{"compound": "normal-density amorphous SiO₂ generated by bond switching", "system": "reaction Si-O + NH3 → Si-NH2 + H-O of one molecule with one Si-O bond, one representative site, d(Si–O) = 1.61 Å, ∠Si–O–Si = 146°, attacked Si bound to 4 O, leaving O to 2 Si", "method": "PBE0-D3(BJ) on r2SCAN+rVV10 geometries", "remark": "the glass is a bond-switching model", "theoretical E_LUMO − E_HOMO at Γ for the starting cell without the molecule [eV]": 8.31, "theoretical supercell band gap at Γ with the unreacted molecule nearby [eV]": 7.75, "theoretical Γ-point band gap of the cell at the transition state [eV]": 7.19, "theoretical supercell band gap at Γ in the product state [eV]": 7.93}
{"compound": "the gas-phase reaction Pt(CO)3(SMe2) → Pt(CO)3 + Me2S", "method": "a collision-limit estimate on ωB97M-V//PBE0-D3(BJ)", "remark": "not checked against measurements; at the collision or kT/h limit", "common logarithm of an upper bound on the high-pressure-limit rate constant in s⁻¹ at 200 °C": 13.0}
{"compound": "the reaction HCOOH* → HCO* + OH* on Ru(0001) precovered with 1.9 (Cp) per nm²", "system": "1.59 nm² cell", "method": "rev-vdW-DF2", "remark": "a reactant or product has no intact minimum", "C-O bond length in the transition state (breaking bond) [Å]": 1.89, "abs(ν_imag) at the TS, rigid slab [cm-1]": 279, "net Bader charge of the adsorbate at the transition state [e]": -0.82, "ZPE difference between transition state and initial state [eV]": -0.03}
{"compound": "gas-phase dissociative ionization e⁻ + RuCpMe → RuMe + Cp⁺ + 2 e⁻", "method": "ωB97M-V//ωB97X-D3(BJ)", "remark": "not checked against measurements; unsure, as CCSD(T) disagrees", "thermochemical onset at 0 K [eV]": 12.18}
{"compound": "amorphous Si₃N₄ surface with 4.3 NH₂ nm⁻² and 4.3 NH nm⁻²", "system": "reaction [C5H7O2]* + Mo(cht)(CO)3 → [C5H7O2]Mo(cht)(CO)2* + CO (Mo(cht)(CO)3 = tricarbonyl(cycloheptatriene)molybdenum) at a full inhibitor layer of acetylacetone (enol) (bound by Hacac + NH2* → C5H7O2* + NH3; 3.4 per nm²), less one molecule per cell,, 1.16 nm² supercell, gas pressure 10 Pa", "method": "transition-state theory on rev-vdW-DF2//r2SCAN+rVV10", "remark": "not checked against measurements; an unconfirmed saddle; its edge-sharing tetrahedra may be unusually reactive; one patch of a glass that a learned potential made; the slab has a lower form; with estimated vibrations", "Arrhenius activation energy of the surface reaction starting from the adsorbed state at 250 °C [eV]": 1.49, "log10[k(250 °C)/s⁻¹] for the adsorbed precursor state reacting": -1.0, "log10 of the reverse rate constant in s⁻¹ at 250 °C": 8.5, "lg of the reactive collision probability at the surface at 250 °C": -13.4}
{"compound": "Ca+Ta co-substituted rocksalt GaN (cation-site fractions: 16.7% Ca, 8.33% Ta)", "system": "0 GPa, Ga₃₆Ca₈Ta₄N₄₈ quasirandom supercell, single configuration", "method": "HSE06 on r2SCAN+rVV10 geometries", "remark": "the same calculation in r2SCAN+rVV10 missed its lab check", "energy relative to the wurtzite phase [meV per formula unit]": 509.3}
{"compound": "Si-Si oxidation by HO₂⁻(aq) at Si(OH)₂-Si (edge of H-passivated Si10 cage, Si(100) cluster model)", "system": "3 extra explicit H2O, [etchant] = 1 M, multistep oxidation pathway", "method": "ωB97M-V/SMD//B3LYP-D4", "remark": "this method missed its lab check", "ΔG‡ component at 25 °C from the electronic energy in vacuum [kJ mol⁻¹]": 30.4, "contribution of implicit solvation to the free energy of activation at 25 °C [kJ mol⁻¹]": 4.8, "ΔZPE term of the free-energy barrier ΔG‡ at 25 °C [kJ mol⁻¹]": -4.3, "ΔH‡_thermal (25 °C, excl. ZPE) [kJ mol⁻¹]": -0.9, "entropic barrier −TΔS‡ at 25 °C [kJ mol⁻¹]": 2.7}
{"compound": "HCOO on Cp-precovered Rh(111) (1.9 Cp/nm²)", "system": "slab area 1.57 × 10⁻¹⁴ cm² per cell", "method": "r2SCAN+rVV10//rev-vdW-DF2", "remark": "the same calculation in rev-vdW-DF2 missed its lab check on clean surfaces; the slab's lower magnetic state isn't used; the clean surface's cell may differ in width", "adsorption energy difference from the bare surface (positive if weaker) [eV]": -0.11}
{"compound": "gas-phase dissociation SiH2(OEt)2 → SiH(OEt)2 + H", "method": "CCSD(T)//ωB97X-D3(BJ)", "remark": "not checked against measurements", "D_0 [eV]": 4.07}
{"compound": "GeO₂ in non-crystalline form", "system": "reaction Ge-O + HF → Ge-F + H-O of one molecule with one Ge-O bond, at one 1.76 Å bond picked as typical, with the attacked Ge bonded to O at 1.74, O at 1.76, O at 1.76 and O at 1.77 Å, and the leaving O to 2 Ge at an angle of 126° to the bond", "method": "r2SCAN+rVV10", "remark": "this method missed its lab check on reaction energies; a learned potential made the glass; the attacked bond doesn't fully break", "ΔE_rxn (vs. free molecule + empty glass, negative = favourable) [eV]": -0.11}
{"compound": "amorphous Ga-Zn oxide (Ga:Zn = 5:1)", "system": "Ga atom (bonded to 4 O at 1.79 to 1.83 Å), defect-free, quenched sample 2", "method": "r2SCAN with semicore states", "remark": "such values missed their lab check; a learned potential made the glass; the sign means little, as η is near 1", "⁷¹Ga quadrupolar coupling constant C_Q [MHz]": 14.8}
{"compound": "fluorine-passivated wurtzite ZnO(101̄0) with 11.9 fluorine atoms per nm²", "system": "reaction ZnI* + F* + SiI4(g) → ZnI2* + SiFI3(g) at a top Zn atom (originally bonded to 4 F and 1 O), periodic surface cell, 1.34 nm² in area", "method": "HSE06-D3(BJ)//r2SCAN+rVV10", "remark": "not checked against measurements; a state may be metastable; the surface is metastable, as it has a lower form", "reaction energy of ligand uptake [eV]": -1.19}